Calculated properties

compound & case & functional & remark & quadrupole coupling C_Q of ⁶⁷Zn [MHz] \\
\hline
amorphous In-Ga-Zn oxide (In:Ga:Zn = 4:1:1) & Zn atom (bonded to 4 O; 3.50 Å from the defect) at an O vacancy holding two H (charge +2; as one H on metal and a hydroxyl; the missing O was bonded to 3 In; nearest metals In at 2.1 Å, In at 2.1 Å, In at 2.2 Å, In at 3.0 Å and In at 3.5 Å) & HSE06 on r2SCAN geometries & such values missed their lab check; a learned potential made the glass; the structure isn't a minimum in HSE06 & -24.6 \\